| Crystal | Symmetry | Case | Method | Remark | Result |
|---|---|---|---|---|---|
| rhodium aluminide | Pm$\bar{3}$m, cubic | carbon atoms inserted at random interstitial positions, c = 11.8/100 per lattice site | PBEsol | a cell changed shape, which a film might not allow; not fully relaxed | shortest distance from C to the nearest C 2.54 Å; shortest distance from C to the nearest Al 1.85 Å; shortest distance from C to the nearest Rh 1.88 Å; shortest distance from Al to the nearest Al 2.53 Å; shortest distance from Al to the nearest Rh 2.39 Å; shortest distance from Rh to the nearest Rh 2.67 Å |
| tungsten carbide | P$\bar{6}$m2, hexagonal | vacancies created by randomly removing C atoms, concentration 12% on the carbon sublattice, 5.9 per 100 sites overall | PBEsol | - | shortest distance from C to the nearest C 2.80 Å; shortest distance from C to the nearest W 2.13 Å; shortest distance from W to the nearest W 2.64 Å |
| nickel monosilicide | Pnma, orthorhombic | carbon atoms inserted at random interstitial positions, concentration of 12.0 per 100 lattice sites, initially placed at the site identified by a DFT search | PBEsol | the interstitials may not be on their most stable site; a cell changed shape, which a film might not allow; not fully relaxed | shortest distance from C to the nearest C 3.00 Å; shortest distance from C to the nearest Ni 1.88 Å; shortest distance from C to the nearest Si 1.81 Å; shortest distance from Ni to the nearest Ni 2.45 Å; shortest distance from Ni to the nearest Si 2.18 Å; shortest distance from Si to the nearest Si 2.46 Å |
| a-W$_{80}$C$_{20}$ | - | structure obtained by quenching the liquid | PBEsol | a learned potential made the glass | shortest distance from C to the nearest C 2.48 Å; shortest distance from C to the nearest W 2.00 Å; shortest distance from W to the nearest W 2.45 Å |
| a-Ta$_{45}$Al$_{30}$C$_{25}$ | - | structure obtained by quenching the liquid | PBEsol | some light atoms bonded to each other; a learned potential made the glass | shortest distance from C to the nearest C 1.47 Å; shortest distance from C to the nearest Al 1.91 Å; shortest distance from C to the nearest Ta 2.01 Å; shortest distance from Al to the nearest Al 2.49 Å; shortest distance from Al to the nearest Ta 2.55 Å; shortest distance from Ta to the nearest Ta 2.65 Å |
| nickel disilicide | Fm$\bar{3}$m, cubic | carbon atoms inserted at random interstitial positions, c = 12.1/100 per lattice site | PBEsol | the lattice partly rebuilt itself on relaxing; a cell changed shape, which a film might not allow | shortest distance from C to the nearest C 2.86 Å; shortest distance from C to the nearest Ni 1.87 Å; shortest distance from C to the nearest Si 1.80 Å; shortest distance from Ni to the nearest Ni 2.51 Å; shortest distance from Ni to the nearest Si 2.16 Å; shortest distance from Si to the nearest Si 2.29 Å |
| tantalum monocarbide | Fm$\bar{3}$m, cubic | vacancies created by randomly removing C atoms, concentration 12% on the carbon sublattice, 5.8 per 100 sites overall | PBEsol | - | shortest distance from C to the nearest C 3.08 Å; shortest distance from C to the nearest Ta 2.11 Å; shortest distance from Ta to the nearest Ta 3.01 Å |
| cobalt monosilicide | P2$_{1}$3, cubic | carbon atoms inserted at random interstitial positions, c = 6.2/100 per lattice site | PBEsol | the interstitials may not be on their most stable site; a cell changed shape, which a film might not allow; not fully relaxed | shortest distance from C to the nearest C 2.49 Å; shortest distance from C to the nearest Co 1.82 Å; shortest distance from C to the nearest Si 1.79 Å; shortest distance from Co to the nearest Co 2.33 Å; shortest distance from Co to the nearest Si 2.12 Å; shortest distance from Si to the nearest Si 2.45 Å |